Simulation summary

crystal	space group	case	theory	result
Pb8Cd2S5Te5	Cm	-2% uniaxial strain along [100]	PBE	distance from cadmium to the furthest atom in its first coordination sphere 2.931 Å; average strain perpendicular to the loading direction 0.320 %
RbCuTiN2	P-4m2	+1.5% uniaxial strain along [001]	HSEsol	calculated min. direct gap 2.292 eV